Calculated properties

Task: estimate the r2SCAN result for the Σ17(223) coincidence site lattice boundary between fcc silver grains tilted symmetrically about [11̄0] (remark: a lower structure may exist).
Answer: smallest distance between two Ag atoms 2.78 angstrom